Compound, Symmetry, System, Theory, Remark, Result
β-gallium sesquioxide, -, "K(Ga), Ga site with 6 O ligands, mean bond length 2.00 Å, net spin moment 1 μB when the charge is +1 and 0 μB when it is 0", DFT-HSE06, the same atoms are lower as another defect; such values missed their lab check, emission FWHM at 0 K for electron capture in charge state +1 0.58 eV
monoclinic hafnium(IV) oxide, -, "Lu(Hf)–Nb(Hf) center, charge -1, spin 1/2, about C1 symmetry, nucleus: Nb with 7 O at 2.00 to 2.27 Å, part of the defect and with the most spin", r2SCAN on HSE06 geometries, "transition-metal guests' couplings missed their lab check; the orbital term is left out, and may be large; in a test radical the isotropic part was over 25% off the all-electron value", anisotropic hyperfine constant b of ⁹³Nb (A∥ = a + 2b) 83.1 MHz
Cu2Al3, "P-3m1, No. 164", "self-supporting film (orientation (0001), thickness 1 nm), 10-atomic-layer slab, both surfaces Al-terminated, unrelaxed spacing of 0.95 Å to the subsurface Cu layer, T = 300 K, transport along [11-20]", PBEsol on rescaled r2SCAN geometries, not checked against measurements, ballistic conductance per unit width for a Fermi level shift of -0.2 eV 8.99 G₀/nm; ballistic conductance per unit width for a Fermi level shift of -0.1 eV 9.40 G₀/nm; ballistic conductance per unit width for a Fermi level shift of +0.1 eV 9.58 G₀/nm; ballistic conductance per unit width for a Fermi level shift of +0.2 eV 8.38 G₀/nm
"Sb-doped GaAs (F-43m, 3.4×10²⁰ cm⁻³, 1.56% of As sites substituted)", -, "regularly spaced neutral dopants, constrained to the pristine r2SCAN cell, no SO coupling", LAK on r2SCAN geometries, the same calculation in HSE06 missed its lab check, calculated dopant-induced band-gap change ΔEg between host-derived band edges -0.012 eV
3C-SiC, F-43m, "Al on Si's site next to B on Si's site, 3C polytype, charge -1, spin 1/2, about Cs symmetry, nucleus: Al with 4 C at 1.96 to 2.12 Å, part of the defect, 2.12 Å from the atom with the most spin", DFT-HSE06, the isotropic part lacks core polarization, ²⁷Al Fermi contact coupling A_iso -17.1 MHz; ²⁷Al anisotropic hyperfine constant b (A∥ = a + 2b) 15.1 MHz
α-Al2O3, R-3c, "Zn on Al's site next to interstitial H, charge +2, spin 1, about C1 symmetry, nucleus: O with 3 Al at 1.88 to 2.00 Å, 2.72 Å from the atom with the most spin", r2SCAN on HSE06 geometries, in a test radical the isotropic part was over 25% off the all-electron value, isotropic hyperfine interaction with the oxygen-17 nucleus -44.7 MHz; anisotropic ¹⁷O hyperfine coupling constant b (A∥ = a + 2b) -53.4 MHz
ordered Hf0.5Zr0.5O2, "Pc, No. 7", "C(O)–Vac(O) center, polar orthorhombic phase, Hf and Zr in alternate (001) planes, charge +3, at a 3-fold site of O, C1 symmetry, local vibrational mode: the only one, mainly a stretch of O-C", DFT-r2SCAN, -, mode kinetic energy fraction on the defect C 0.63; fractional contribution to the kinetic energy of the mode from one oxygen atom located 1.41 Å from the defect carbon 0.35
wurtzite gallium mononitride, "P63mc, No. 186", "Ca(Ga)–Cd(Ga) center, minimum-energy configuration at every charge state", DD-r2SCAN, the spin is unsure; not checked against measurements, "relaxation volume in charge state 0 19.8 Å³; formation energy sensitivity to equibiaxial tensile strain in the (001) plane for the defect with charge 0, ∂E_form/∂ε -474 meV/%; ∂E_form/∂ε for [100] uniaxial loading with free lateral relaxation, tensile strain positive, charge 0 -160 meV/%"
diamond-cubic germanium, -, "Hg(Ge), at the measured lattice, charge 0, spin 1, about C3v symmetry, nucleus: Ge with 4 Ge at 2.45 Å, 6.19 Å from the atom with the most spin, mean of 6 alike", DFT-HSE06, the ground state is unsure; probably depends on the cell's size; sensitive to the k-mesh, net spin within the atom's Voronoi cell 0.035 electrons; integrated s spin density inside the atomic PAW sphere 0.002 electrons; Np↑ − Np↓ in the atom's PAW sphere 0.021 electrons; d contribution to the site's PAW-sphere spin magnetisation 0.001 electrons
H–Si(100)(2×1) with one Si–H bond per dimer atom, -, "band of the O-C stretch of CH3 bonded to O (mixed with the symmetric Hf-O stretch of O bonded to C and Hf; the higher in wavenumber of 2 such; one mode per cell) at the reacting site after the step Si-H* + Hf(OMe)4 → Si-Hf(OMe)3* + MeOH, simulation cell of 1.2 nm²", rev-vdW-DF2, the product may have lower forms, ⟨d⟩ of the stretching bonds 1.405 angstrom
V_O–2H complex near the Al2O3/As-terminated GaAs(001) interface, -, 1.8 Å deep in a-Al2O3 from interface 1 (top As-terminated (001) surface of GaAs), HISS, one site in one model; a metastable level in HSE06; the passivant doesn't stay bonded at the defect; its depth differs with its charge; the same calculation in HSE06 missed its lab check, defect transition level (+2/+1) above EV of GaAs 0.65 eV
single interstitial Ni atom in a-Si2N2O, -, EF = E_CBM − Eg/2, r2SCAN+rVV10 on r2SCAN geometries, not checked against measurements; a learned potential made the glass, equilibrium charge state 0.00 e
V_O decorated with 2 H near the interface between SiO2 and the (11-20) face of 4H-SiC, -, "depth in a-SiO2 = 0.6 Å, relative to interface 1", HISS, one site in one model; shallow levels aren't counted; the passivant doesn't stay bonded at the defect; the defect moves or rebonds away from this site, stable charge state at the VBM of 4H-SiC 1 e; equilibrium charge state at EF = EC in 4H-SiC 0.00 e
F/Mo(110) at a coverage of 3.6 atoms/nm², -, "recoil ejection of Mo from the surface, outward normal kick, Mo site with 10 Mo-Mo and 1 Mo-F bonds to the surface, 1.43 Å down from the uppermost atom, 0.84 nm² surface cell at 0 K", DFT-r2SCAN, this method missed its lab check on differences between elements' cohesive energies, single-point removal energy of neutral Mo with no geometry optimization 7.18 eV
bare Ag(111) substrate, -, "ordered monolayer of the carboxylic acid C7H6O2 (R-COOH → RCOO* + ½ H2, R = phenyl)", optB88-vdW on rev-vdW-DF2 geometries, "not checked against measurements; a small difference, which magnifies errors", differential reaction energy per molecule from 3.47 to 3.97 molecules/nm² (negative = favorable) -1.6 eV; differential reaction energy per molecule from 3.97 to 4.63 molecules/nm² (negative = favorable) -1.6 eV
amorphous InGaZnO4 with 6.9 OH per nm², -, "reaction O-InEt2* + H2O → O-InEt(OH)* + C2H6 (co-reactant's ligand exchange; following O-H* + InEt3 → O-InEt2* + C2H6; the grafted In is bonded to two O of the surface), 1.16 nm² cell", r2SCAN+rVV10, not checked against measurements; one patch of a glass that a learned potential made; other bonds change too, ΔE_rxn (separated reactants → separated products) -0.65 eV; E(adsorbed products before desorption) − E(separated reactants) -1.05 eV; gaseous product desorption energy 0.40 eV
YF3(010) with one added YF3 unit, -, "reaction Y* + 3 F* + Sn(acac)2(g) → YF2(acac)(g) + SnF(acac)(g) at the added Y atom (originally bonded to 6 F), 1.66 nm² cell", ωB97M-V//r2SCAN+rVV10, r2SCAN+rVV10 missed its lab check on which materials etch, net reaction energy per atom removed 2.38 eV
gas-phase reaction MoH2Cp2 + Si(OCH3)(OSiH3)3 → MoH(OSi(OSiH3)3)Cp2 + CH4, -, second reactant: a molecular model of a methoxy group; surface modeled: silica, transition-state theory with Eckart tunneling on PW6B95-D3(BJ)//ωB97X-D3(BJ), not checked against measurements, log₁₀[k∞(100 °C)/(cm³ molec⁻¹ s⁻¹)] -53.2; log₁₀[k∞(200 °C)/(cm³ molec⁻¹ s⁻¹)] -45.6; log₁₀[k∞(300 °C)/(cm³ molec⁻¹ s⁻¹)] -40.6; log₁₀[k∞(400 °C)/(cm³ molec⁻¹ s⁻¹)] -37.0
an extra Ru atom in amorphous Ta50Si20N30, -, "relaxed from the largest voids, mean over sites", DFT-r2SCAN, not checked against measurements; a learned potential made the glass, solution energy relative to bulk Ru -0.15 eV
hydroxylated monoclinic ZrO2(-111) surface (4.5 bridging OH/nm²), -, "Cl atom (in Cl4Ta; bonded to Ta, and to Zr of the surface; accepting an H bond from O; Cl-Ta 2.63 Å, Cl-surface Zr 2.75 Å) of the adsorbed product of the step O-H* + TaCl5 → O-TaCl4* + HCl, coverage = 0.75/nm2", HSE06 ΔSCF on r2SCAN+rVV10 geometries, not checked against measurements; the product may have lower forms, "Cl 2p3/2 core-electron binding-energy shift relative to molecular TaCl5 in the gas phase, Cl bound to Ta, mean over 5 atoms -2.86 eV"
non-crystalline SiC hydrogenated to 42 at.% H (cell formula Si40C44H60), -, "reaction Si-C + HCl → Si-Cl + H-C of one molecule with one Si-C bond, one representative bond (d = 1.92 Å), attacked Si with 4 C neighbours, leaving C with 2 H and 2 Si neighbours at 103°, 109°, 120° to the bond, pre-reaction complex", r2SCAN+rVV10, the glass is a bond-switching model, leaving-group distance d(Si–C_lg) at the attacked Si 1.96 angstrom; d(Si–Cl) between the attacked atom and the Cl from the molecule 3.51 angstrom; distance of the transferred hydrogen atom from the molecule's chlorine atom 1.30 angstrom; distance between the leaving C and the transferred H 1.88 angstrom
the reaction Rh(C2H4)2(acac)* → Rh(C2H4)2* + acac* on Rh(211) precovered with 5.6 Al per nm², -, "1.78 nm² cell, acac: acetylacetonate", rev-vdW-DF2, this method missed its lab check on clean surfaces' barriers; it may split as it lands, "forward barrier Ea,fwd, referenced to the adsorbed reactant 0.11 eV"
O2 on an initially clean (100) surface of NiO, -, "undissociated, 0.73 molecules/nm²", r2SCAN+rVV10, no Hubbard U, closest bonding distance of adsorbate O to surface Ni 1.96 angstrom; maximum change in O–O bond length upon adsorption 0.026 angstrom
Ru2Si, "Pnma, No. 62", "isolated [010] wire in vacuum, 0.61 nm in diameter,, 9 atoms/cell, cell formula Ru6Si3", RPBE on rescaled r2SCAN geometries, -, density of states at the Fermi level 0.876 states/(eV atom)
Cl2 adsorption on clean P6_3mc ZnO(10-10), -, "undissociated, 0.75 molecules/nm²", rev-vdW-DF2//r2SCAN+rVV10, "not checked against measurements; at best metastable, as a reacted form is lower in r2SCAN+rVV10", "adsorption energy, negative when adsorption is favourable -0.78 eV"
α-cristobalite SiO2(101) surface with 4.9 single silanol groups per nm², -, "band of the antisymmetric C-H stretch of CH3 bonded to Hf (2 modes per cell) at the reacting site after the step O-H* + Hf(MeCp)2Me(OMe) → O-Hf(MeCp)2Me* + MeOH, simulation cell of 1.6 nm²", rev-vdW-DF2, not checked against measurements; the product may have lower forms, absolute IR intensity A per cell (E-field perpendicular to the surface) 9.5 km/mol
three-N-backbonded Ga dangling bond plus NH2 near the interface between SiO2 and the polar faces of GaN, -, "at a depth of 0.7 Å in GaN, measured from interface 1 between its Ga face (0001) and SiO2", HISS, "one site in one model; the site was built around H, so may be tight; a lower structure may be missing; its depth differs with its charge; not checked against measurements", "EB vs. free NH2 radical, positive if bound, constant charge +1 1.57 eV"
amorphous Ga-Zn oxide (Ga:Zn = 1:5), -, "Zn atom (bonded to 4 O; 3.35 Å from the defect) at interstitial H (charge -1; as H on metal; nearest metals Zn at 1.6 Å, Ga at 1.7 Å, Ga at 3.1 Å, Zn at 3.2 Å and Zn at 3.4 Å)", LAK on r2SCAN geometries, such values missed their lab check; a learned potential made the glass; usually not the lowest form at this charge, QCC C_Q for Zn-67 -21.9 MHz
S vacancy near the h-BN/monolayer MoS2 interface, -, "depth 1.5 Å in the MoS2 monolayer from interface 2, 3 Mo neighbours", HSE06+D3(BJ), one site in one model; includes a wider rearrangement of the stack; not converged with the cell's size; a broken-symmetry spin state; this method missed its lab check, "1D configuration coordinate offset ΔQ, charge states 0/-1 18.6 amu^½ Å"
clean RuO2(110) surface, -, "ordered monolayer of the amine C12H27N (R-NH2 → RNH2*, R = dodecyl)", BEEF-vdW on rev-vdW-DF2 geometries, "not checked against measurements; r2SCAN+rVV10's magnetism here may be an artefact; a small difference, which magnifies errors; at one density or more, without spin, though the layer may be magnetic", differential reaction energy per molecule from 2.55 to 3.40 molecules/nm² (negative = favorable) -1.4 eV
Ti3SiC2, P63/mmc, "Li migration by the vacancy mechanism, on Si's site, paired with a vacancy of Si", RPBE on r2SCAN geometries, the same calculation in r2SCAN missed its lab check, Q at fixed vacancy concentration 0.86 eV
"near-interface Ga vacancy, SiO2 on the polar faces of Al0.25Ga0.75N", -, "in Al0.25Ga0.75N, 1.2 Å from interface 2 (Al0.25Ga0.75N (000-1), N face, against SiO2), 4 N neighbours", DFT-HSE06, one site in one model; a metastable level; includes a wider rearrangement of the stack; not converged with the cell's size; this method missed its lab check; includes rebonding, "vertical trap level above EV of Al0.25Ga0.75N, charge state +1 → 0 3.68 eV; relaxation energy after the vertical transition from charge +1 to 0 1.66 eV; vertical trap level above EV of Al0.25Ga0.75N, charge state 0 → +1 0.95 eV; relaxation energy after the vertical transition from charge 0 to +1 1.07 eV; 1D configuration coordinate offset ΔQ, charge states +1/0 8.5 amu^½ Å"